{"formula": "first intermediate in the cleavage of the Ge–O bond of the GeO2 cluster model Ge(OGeH3)2(OH)-OGeH3 by HF in aqueous solution", "case": "3 further explicit waters, etchant at 1 mol/L, associative path; at this point: adduct", "xc": "B3LYP-D4/C-PCM", "length of the Ge–O bond to the leaving group [angstrom]": 1.798, "internuclear separation R(Ge–F) of the new bond [angstrom]": 1.906, "bond angle between the newly attached and departing groups [deg]": 89}
{"formula": "first transition state in the aqueous cleavage of the Ge-O bond of Ge(OH)3-OSiH3 (a cluster model of SiGe's oxide) by water", "case": "4 further explicit waters, in pure water, associative path; at this point: Ge-O forms", "xc": "B3LYP-D4/C-PCM", "length of the Ge–O bond to the leaving group [angstrom]": 1.784, "magnitude of the imaginary wavenumber [1/cm]": 51, "forming Ge–O bond distance [angstrom]": 2.710, "forming bond–leaving group bond angle [deg]": 175}
{"formula": "intermediate in the aqueous cleavage of the Ge-O bond of Ge(GeH3)2(OH)-OGeH3 (a cluster model of germanium's native oxide) by F⁻", "case": "3 further explicit waters, etchant at 1 mol/L, associative path; at this point: adduct", "xc": "B3LYP-D4/C-PCM", "length of the Ge–O bond to the leaving group [angstrom]": 1.889, "internuclear separation R(Ge–F) of the new bond [angstrom]": 2.228, "bond angle between the newly attached and departing groups [deg]": 172}
{"formula": "intermediate 2 of the Ge(OH)-OGeOH + OH⁻ reaction in water (Ge–O scission, cluster model of GeO)", "case": "3 further explicit waters, etchant at 1 mol/L, associative path; at this point: adduct", "xc": "B3LYP-D4/C-PCM", "length of the Ge–O bond to the leaving group [angstrom]": 2.082}